Simulation summary

| formula | space group | case | method | remark | result |
|---|---|---|---|---|---|
| In6Ti5 | Immm, #71 | point defect V_Ti^{×} (site 3 of 3), 33-atom cell | r2SCAN | - | avg. 1NN radial relaxation around the defect (+ outward, − inward) -0.011 angstrom; largest displacement of a host atom 0.151 angstrom |
| C4GeSi4Sn | I-4, #82 | point defect Si_Sn^{×}, 40-atom cell | HSE06 | - | avg. 1NN radial relaxation around the defect (+ outward, − inward) -0.214 angstrom; largest displacement of a host atom 0.215 angstrom |
| La2MnZnN | P4/mmm | neutral Zn vacancy, 30-atom cell | r2SCAN | - | avg. 1NN radial relaxation around the defect (+ outward, − inward) -0.013 angstrom; largest displacement of a host atom 0.054 angstrom |
| KO6RuTe | P312, #149 | point defect V_O^{×}, 27-atom cell | r2SCAN | not the ground state | avg. 1NN radial relaxation around the defect (+ outward, − inward) 0.127 angstrom; largest displacement of a host atom 0.535 angstrom |
| HfZrMoZn | F-43m | neutral Hf vacancy, 32-atom cell | r2SCAN | - | avg. 1NN radial relaxation around the defect (+ outward, − inward) -0.040 angstrom; largest displacement of a host atom 0.053 angstrom |
| IrRh2Zn | I-4m2, #119 | point defect Rh_Zn^{×}, 32-atom cell | r2SCAN | - | avg. 1NN radial relaxation around the defect (+ outward, − inward) -0.004 angstrom; largest displacement of a host atom 0.017 angstrom |
| BiLa2SbTe2 | P-4m2, #115 | point defect Bi_Te^{×}, 24-atom cell | r2SCAN | - | avg. 1NN radial relaxation around the defect (+ outward, − inward) 0.049 angstrom; largest displacement of a host atom 0.075 angstrom |
| Sc2TeSe | R-3m | neutral Te vacancy, 28-atom cell | r2SCAN | - | avg. 1NN radial relaxation around the defect (+ outward, − inward) -0.079 angstrom; largest displacement of a host atom 0.092 angstrom |
| Pb8S5Se3 | P-1 | neutral Se-on-Pb antisite (site 4 of 4), 32-atom cell | r2SCAN | - | avg. 1NN radial relaxation around the defect (+ outward, − inward) 0.023 angstrom; largest displacement of a host atom 0.363 angstrom |
| Co4CuTi | F-43m, #216 | point defect Co_Ti^{×}, 24-atom cell | r2SCAN | doubtful | avg. 1NN radial relaxation around the defect (+ outward, − inward) -0.022 angstrom; largest displacement of a host atom 0.023 angstrom |
| Al2C4Mo3Ta3 | P-3m1, #164 | point defect V_Ta^{×} (3-fold site), 48-atom cell | r2SCAN | - | avg. 1NN radial relaxation around the defect (+ outward, − inward) 0.004 angstrom |
| BC8 Si | - | point defect V_Si^{×}, 32-atom cell | PBEsol | - | avg. 1NN radial relaxation around the defect (+ outward, − inward) -0.409 angstrom; largest displacement of a host atom 1.127 angstrom |
| HfO8TiZr2 | C2/m, #12 | point defect Ti_Zr^{×}, 36-atom cell | HSE06 | - | avg. 1NN radial relaxation around the defect (+ outward, − inward) -0.094 angstrom; largest displacement of a host atom 0.177 angstrom |
| AuBr2Se6 | P-1, #2 | point defect Se_Br^{×}, 27-atom cell | r²SCAN+D3(BJ) | - | avg. 1NN radial relaxation around the defect (+ outward, − inward) -0.111 angstrom; largest displacement of a host atom 0.836 angstrom |
| TaVMn2Ir2Al2 | P-4m2 | neutral Mn-on-Ta antisite, 32-atom cell | r2SCAN | doubtful: the run may have ended in a false, metastable or unconverged electronic or spin state | avg. 1NN radial relaxation around the defect (+ outward, − inward) -0.002 angstrom; largest displacement of a host atom 0.045 angstrom |
| AgAl4CoNi2 | P4/mmm, #123 | point defect Al_Co^{×}, 32-atom cell | r2SCAN | - | avg. 1NN radial relaxation around the defect (+ outward, − inward) 0.102 angstrom; largest displacement of a host atom 0.106 angstrom |
| Ti2PdCu2 | P4/nmm | neutral Ti vacancy (10-fold site), 40-atom cell | r2SCAN | - | avg. 1NN radial relaxation around the defect (+ outward, − inward) -0.070 angstrom; largest displacement of a host atom 0.120 angstrom |
| IrNiScY | F-43m, #216 | point defect Ir_Ni^{×}, 32-atom cell | r2SCAN | - | avg. 1NN radial relaxation around the defect (+ outward, − inward) 0.006 angstrom; largest displacement of a host atom 0.025 angstrom |
| Al3CuGe2Zr3 | P-62m, #189 | point defect V_Al^{×}, 27-atom cell | r2SCAN | - | avg. 1NN radial relaxation around the defect (+ outward, − inward) -0.031 angstrom; largest displacement of a host atom 0.092 angstrom |
| PtSeTe | P2_1/m, #11 | point defect Se_Pt^{×}, 24-atom cell | PBEsol | - | avg. 1NN radial relaxation around the defect (+ outward, − inward) 0.173 angstrom; largest displacement of a host atom 0.321 angstrom |
| Au2Cu2Sn | P4/mbm, #127 | point defect V_Sn^{×}, 30-atom cell | r2SCAN | - | avg. 1NN radial relaxation around the defect (+ outward, − inward) -0.006 angstrom; largest displacement of a host atom 0.355 angstrom |
| MoNb14Ta | P4/mmm, #123 | point defect V_Nb^{×} (site 2 of 5), 32-atom cell | r2SCAN | - | avg. 1NN radial relaxation around the defect (+ outward, − inward) -0.120 angstrom; largest displacement of a host atom 0.120 angstrom |
| Ag3Pd4Te | I4/mmm, #139 | point defect Ag_Te^{×}, 32-atom cell | r2SCAN | - | avg. 1NN radial relaxation around the defect (+ outward, − inward) 0.022 angstrom; largest displacement of a host atom 0.166 angstrom |
| NbS4W | P1, #1 | point defect W_Nb^{×}, 36-atom cell | r²SCAN+D3(BJ) | - | avg. 1NN radial relaxation around the defect (+ outward, − inward) -0.047 angstrom; largest displacement of a host atom 0.059 angstrom |